| formula | symmetry | functional | alloy formation enthalpy from the F-43m parent compounds CdS and CdSe [meV/atom] |
|---|---|---|---|
| ordered CdSe0.25S0.75 | P-43m | PET-OMAD-S+D3(BJ) (machine-learned potential) | 3.569 |